Computed values

PBEsol on r2SCAN geometries run on WSi2 in I4/mmm, Nb migration by the interstitial mechanism (remark: not checked against measurements) finished: in-plane migration barrier, (001) plane = 1.82 eV, upper bound on the migration barrier for three-dimensional diffusion = 3.66 eV, true interstitial energy above the ground-state configuration on a host lattice site = 0.60 eV, interstitial migration energy Em along a path that never takes a substitutional site = 1.38 eV
DFT-PBEsol run on β-Si3N4(0001) with NH2 and NH coverages of 6.0 and 6.0 nm⁻², band of the free N-H stretch of hydrogen-bonded NH2 bonded to Hf and Si (one mode per cell) at the reacting site before the step N-HfCl2(NH2)* + NH3 → N-HfCl(NH2)2* + HCl (earlier: HfCl4 binds at N-H and loses Cl as HCl, then NH3 replaces the grafted group's Cl with NH2, releasing HCl), 1.5 nm² surface cell (remark: such values missed their lab check in r2SCAN+rVV10) finished: harmonic frequency = 3347 1/cm
RPBE//rev-vdW-DF2 run on dissociation of MoO2* into MoO* and O* on the Si-terminated Mo3Si(110) surface precovered with 14.8 Si atoms/nm², supercell area of 1.35 nm² (remark: the surface itself rearranges; an adsorbed state may be short-lived; the layer has a lower arrangement that the search missed; the saddle has no imaginary mode on a rigid slab; a lower path, on which other bonds change too, may exist; the barrier may be too low, as DFT didn't follow the whole path) finished: activation energy of the reverse reaction from the separately adsorbed products = 1.37 eV
hybrid DFT (HSE06) run on monoclinic zirconia, nearest-neighbor Ga_Zr–F_O pair, charge +1, spin 1/2, on the O site with 3 Zr at a mean 2.09 Å, about C1 symmetry, nucleus: Ga with 5 O at 1.90 to 2.12 Å, part of the defect, 2.12 Å from the atom with the most spin (remark: a lower, rearranged state exists; the isotropic part lacks core polarization) finished: ⁶⁹Ga A-tensor eigenvalue of least magnitude = -51.2 MHz, ⁶⁹Ga A-tensor eigenvalue of intermediate magnitude = -52.3 MHz, largest-magnitude principal value of the ⁶⁹Ga hyperfine tensor = -54.2 MHz